Computed values

According to B3LYP, a neutral Ga monovacancy (site 1 of 2) in ordered Ga<sub>0.75</sub>Al<sub>0.25</sub>N (Pmm2, orthorhombic) (32 atoms/cell) has a calculated largest E<sub>g</sub> near the Fermi energy of 1.687 eV, a calculated highest occupied to lowest unoccupied eigenvalue gap of 1.403 eV, a net spin magnetic moment per cell of 3 μB and a maximum local spin moment of 0.611 μB. In experiments on Ga0.75Al0.25N (alloy, amorphous), the optical gap is 4.1 eV (film, from transmission cutoff near 300 nm, UV-visible transmission).